r2SCAN+rVV10 run on untwisted double-layer WS2 with staggered AbA BcB stacking order, biaxial strain ε = +1%, site order: bottom to top, uppercase = anion (remark: not checked against measurements) finished: valence band maximum relative to the vacuum above (at Γ) = -5.485 eV, share of the valence band maximum on layer 1 from the bottom = 46 %, share of the valence band maximum on layer 2 from the bottom = 54 %, conduction band minimum relative to the vacuum above (at K) = -4.231 eV, share of the conduction band minimum on layer 1 from the bottom = 100 %, share of the conduction band minimum on layer 2 from the bottom = 0.00 %